Formula	Method	Remark	0 K thermochemical threshold energy [eV]
gas-phase dissociative electron attachment e⁻ + GeH2(vinyl) → GeH(vinyl) + H⁻	CCSD(T)//ωB97X-D3(BJ)	not checked against measurements	1.61
gas-phase ion-pair formation e⁻ + RhCp(CO)(PH3) → Rh(CO)(PH3)⁺ + Cp⁻ + e⁻	r2SCAN-D4//ωB97X-D3(BJ)	not checked against measurements; a ground state's spin is unsure	8.95